Simulation summary

ordered InP0.5As0.5 (I-42d, no. 122) by PET-OMat-S (machine-learned potential) => elastic constant C44 38.39 GPa, Poisson's ratio (Hill average) 0.267, Vickers hardness (empirical estimate) 4.370 GPa, longitudinal speed of sound in a polycrystal 4.279 km/s, transverse speed of sound in a polycrystal 2.412 km/s, elastic Debye temperature 263.1 K